DFT results

HSE06 gives Gd_La in La₃Pd₂CuAl₃ [P31m, #157] (on 1 of 9 sublattice sites) an average DOS within approximately ±0.4 eV of the Fermi level of 0.427 states/eV per atom, a spin polarization near the Fermi level of 0.43 %, a total spin moment ms of the cell of 7.213 μ_B and a largest atomic spin magnetic moment of 7.143 μ_B. r²SCAN+rVV10 predicts that W_Nb in NbNi₅ [F4̄3m, #216] (on 1 of 4 sublattice sites) has an average DOS within approximately ±0.4 eV of the Fermi level of 0.808 states/eV per atom. HSEsol predicts that Nb₄MoNi [P4/mmm, #123] has an average DOS within approximately ±0.4 eV of the Fermi level of 0.745 states/eV per atom. PBEsol predicts that V_In× (site 4 of 4) in CaCu₄In₈ [C2/m, #12] (simulation box of 26 atoms) has an average DOS within approximately ±0.4 eV of the Fermi level of 0.340 states/eV per atom. HSE06 gives Scᵢ× in Sc₃Si₅ [P31m, #157] (simulation box of 24 atoms) (remark: doubtful: the average over energy may be far from the value at the Fermi level itself, and can even change the other way) an average DOS within approximately ±0.4 eV of the Fermi level of 0.330 states/eV per atom. HSE06 predicts that Ag_Pd (5-fold site) in Ba₂PtPd₃Ga₄ [C222, #21] (on 1 of 9 sublattice sites) has an average DOS within approximately ±0.4 eV of the Fermi level of 0.420 states/eV per atom. PBEsol gives La₂Ga₂Sn [P4/mbm, #127] an average DOS within approximately ±0.4 eV of the Fermi level of 0.619 states/eV per atom. HISS predicts that TiWGe₂Si₂ [F222, #22] has an average DOS within approximately ±0.4 eV of the Fermi level of 0.183 states/eV per atom. HSE06 gives Ta_Nb (site 3 of 3) in Nb₇Au [P4/mmm, #123] (on 1 of 28 sublattice sites) an average DOS within approximately ±0.4 eV of the Fermi level of 0.666 states/eV per atom. HSE06 gives Ni_Pd in Y₃PdAg₂ [P4/mmm, #123] (on 1 of 4 sublattice sites) an average DOS within approximately ±0.4 eV of the Fermi level of 0.592 states/eV per atom. LDA gives Te_Se (3-fold site) in Cr₄SbSe₈ [R3̄m, #166] (on 1 of 16 sublattice sites) an average DOS within approximately ±0.4 eV of the Fermi level of 0.432 states/eV per atom, a spin polarization near the Fermi level of 84.37 %, a total spin moment ms of the cell of 22.19 μ_B and a largest atomic spin magnetic moment of 3.426 μ_B. r²SCAN+SOC gives A15 Mo₃Ge an average DOS within approximately ±0.4 eV of the Fermi level of 0.482 states/eV per atom.